Compound & Space group & Case & Functional & Remark & κL along b at 300 K (BTE, MLIP) [W/(m K)] & κL,c(300 K) from MLIP + phonon BTE [W/(m K)] \\
\hline
HfTe2 & P-3c1 & temperature: 300 & Boltzmann equation in PET-MAD, on a structure that the potential relaxed and DFT didn't & without scattering by electrons; metallic, and in good metals electrons carry most of the heat; the lattice part leaves out scattering by electrons, so may be too high & 4.56 & 0.60 \\